Calculated properties

| Crystal | Space group | Functional | Remark | Density of states within about 0.4 eV of the Fermi energy [states/eV per atom] |
|---|---|---|---|---|
| In2Au | I4/mcm | HSE06 | doubtful | 0.287 |